Simulation summary

Formula, Symmetry, Theory, Remark, Result
TaNb₂AsP₂, No. 44, PBEsol, without LO-TO splitting, highest Γ-point phonon frequency 392 cm-1
BaMg₂P₂, No. 164, HSE06, -, calculated direct band gap 2.486 eV